{"compound": "LuIrIn", "space_group": "P-62m", "method": "r²SCAN+rVV10", "E_form [eV atom⁻¹]": -0.78}
{"compound": "LuCu2Si2", "space_group": "I4/mmm", "method": "DFT (r2SCAN)", "net magnetic moment μ [μ_B/atom]": 0.00}
{"compound": "RbKSe", "space_group": "P4/nmm", "method": "r²SCAN+rVV10", "mean atomic volume [Å³/atom]": 36.2}
{"compound": "CaLaCo4B4", "space_group": "P4/mmm", "method": "r²SCAN+rVV10", "E_form [eV atom⁻¹]": -0.39}
{"compound": "Sc2NH2", "space_group": "P-3m1", "method": "DFT (r2SCAN)", "D_calc [g/cm^3]": 3.58, "energy above the convex hull of competing phases [meV/atom]": 5, "cohesive energy of the solid [eV atom⁻¹]": 4.82, "total density of states (TDOS) at E_F [per eV per atom]": 0.30}
{"compound": "In4SeCl2", "space_group": "Cc", "method": "r²SCAN+rVV10", "mean atomic volume [Å³/atom]": 27.5}
{"compound": "Ca5Mg2F12", "space_group": "P-1", "method": "DFT (r2SCAN)", "net magnetic moment μ [μ_B/atom]": 0.00}
{"compound": "LiSrAuSnP", "space_group": "P3m1", "method": "DFT (r2SCAN)", "D_calc [g/cm^3]": 5.97, "energy above the convex hull of competing phases [meV/atom]": 235, "cohesive energy of the solid [eV atom⁻¹]": 3.26, "total density of states (TDOS) at E_F [per eV per atom]": 0.52}
{"compound": "ordered PbZr0.5Ti0.5O3", "space_group": "R3m", "method": "DD-r²SCANH with spin-orbit coupling", "excess of the smallest direct bandgap over the fundamental bandgap at the DD-r2SCANH level [eV]": 0.00}
{"compound": "SnI2", "space_group": "C2/m", "method": "r²SCAN+rVV10", "hole effective mass in the heaviest direction [mₑ]": 0.959, "vertical energy spacing from the valence band edge to the next band below [eV]": 0.75, "limited density-of-states mass m_de for electrons [mₑ]": 0.45}
{"compound": "Sb2(AsO4)(PO4)", "space_group": "P-1", "method": "DFT (r2SCAN)", "r2SCAN-calculated ε_inf": 3.55}
{"compound": "PaP3", "space_group": "P63/mmc", "method": "DFT (r2SCAN)", "mean atomic volume [Å³/atom]": 18.4}